First-principles data

[r2SCAN] beta-Si3N4 (P63/m), O–O complex (O(i)–O(i)), net spin 0 μB at charge -2 and 1 μB at charge -3, in a metastable form at charge -2 (remark: a lower electronic state was found; one charge is never the lowest (negative U); the pair isn't bound at some charges; from an extrapolated curve; such barriers missed their lab check, and real ones can be far lower): height of the crossing point above the initial-state minimum in the configuration coordinate diagram, electron capture at q = -2 = 0.12 eV
[HISS] β-Ga2O3 (C2/m), Se replacing O (Se(O)), on the O site with 3 Ga neighbours at a mean 1.91 Å, net spin 1 μB at charge +1 and 0 μB at charge 0 (remark: one charge is never the lowest (negative U); such barriers missed their lab check, and real ones can be far lower): height of the crossing point above the initial-state minimum in the configuration coordinate diagram, electron capture at q = +1 = 1.15 eV, Marcus barrier for electron capture in charge state +1 = 1.23 eV
[DD-r2SCAN] wurtzite GaN (P63mc), Ca on Ga's site next to a vacancy of Ga, net spin 0 μB at charge 0 and 1 μB at charge -1 (remark: a lower electronic state was found; such barriers missed their lab check, and real ones can be far lower): height of the crossing point above the initial-state minimum in the configuration coordinate diagram, electron capture at q = 0 = 0.19 eV, Marcus barrier for electron capture in charge state 0 = 0.17 eV, Marcus barrier for hole capture in charge state -1 = 0.18 eV
[HISS] diamond cubic Si (Fd-3m), C–N complex (C(Si)–N(i)), net spin 1 μB at charge 0 and 0 μB at charge -1 (remark: such barriers missed their lab check, and real ones can be far lower): height of the crossing point above the initial-state minimum in the configuration coordinate diagram, electron capture at q = 0 = 0.01 eV, Marcus barrier for electron capture in charge state 0 = 0.01 eV, Marcus barrier for hole capture in charge state -1 = 1.63 eV
[r2SCAN] wurtzite ZnO, S–vacancy complex (S(O)–V(O)), net spin 0 μB at charge +2 and 1 μB at charge +1, in a metastable form at charge +1 (remark: one charge is never the lowest (negative U); such barriers missed their lab check, and real ones can be far lower): classical hole trapping barrier from configuration-coordinate potential energy curves, defect charge +1 before capture = 0.01 eV
[DD-r2SCAN] monoclinic HfO2 (P21/c), C on O's site next to Si on Hf's site, on the O site with 3 Hf neighbours at a mean 2.08 Å, net spin 1 μB at charge +3 and 0 μB at charge +2 (remark: it has rearranged away from the named sites; the host also self-traps holes; such barriers missed their lab check, and real ones can be far lower): classical hole trapping barrier from configuration-coordinate potential energy curves, defect charge +2 before capture = 0.51 eV, Marcus barrier for hole capture in charge state +2 = 0.48 eV
[r2SCAN] HfZrO4 (Pc), C on O's site next to interstitial H, on the O site with 1 Hf + 2 Zr neighbours at a mean 2.11 Å, net spin 0 μB at charge +3 and 1 μB at charge +2, in a metastable form at charge +2 (remark: it has rearranged away from the named sites; one charge is never the lowest (negative U); from an extrapolated curve; such barriers missed their lab check, and real ones can be far lower): height of the crossing point above the initial-state minimum in the configuration coordinate diagram, electron capture at q = +3 = 0.02 eV, Marcus barrier for electron capture in charge state +3 = 0.00 eV
[HSE06] zinc-blende ZnSe (F-43m), Se on Zn's site, net spin 0 μB at charge 0 and 1 μB at charge -1 (remark: one vibration describes it poorly; such barriers missed their lab check, and real ones can be far lower): height of the crossing point above the initial-state minimum in the configuration coordinate diagram, electron capture at q = 0 = 0.07 eV
[HSE06] tetragonal SrTiO3 (I4/mcm), Cr on Ti's site, net spin 2 μB at charge 0 and 3 μB at charge -1 (remark: the carrier changes its orbital on the way; depends on the cell's size; may include a distortion of the host itself; from an extrapolated curve; such barriers missed their lab check, and real ones can be far lower): classical hole trapping barrier from configuration-coordinate potential energy curves, defect charge -1 before capture = 0.01 eV
[DD-r2SCAN] rutile SnO2 (P42/mnm), Co replacing Sn (Co(Sn)), net spin 3 μB at charge 0 and 4 μB at charge -1, in a metastable form at charge 0 (remark: from an extrapolated curve; such barriers missed their lab check, and real ones can be far lower): classical hole trapping barrier from configuration-coordinate potential energy curves, defect charge -1 before capture = 0.04 eV
[DD-r2SCAN] bromellite (BeO), F replacing O (F(O)), net spin 1 μB at charge -2 and 0 μB at charge -3, in a metastable form at charge -3 (remark: one charge is never the lowest (negative U); such barriers missed their lab check, and real ones can be far lower): height of the crossing point above the initial-state minimum in the configuration coordinate diagram, electron capture at q = -2 = 0.06 eV, Marcus barrier for electron capture in charge state -2 = 0.02 eV
[r2SCAN] wurtzite AlN (P63mc), Cr on Al's site, net spin 2 μB at charge +1 and 3 μB at charge 0 (remark: from an extrapolated curve; such barriers missed their lab check, and real ones can be far lower): height of the crossing point above the initial-state minimum in the configuration coordinate diagram, electron capture at q = +1 = 1.11 eV